{"compound": "Mg5ZnCdSe7", "space_group": "Imm2", "method": "LDA", "alloy formation enthalpy from the Immm parent compounds Mg5Zn2Se7 and Mg5Cd2Se7 [meV per atom]": -0.242}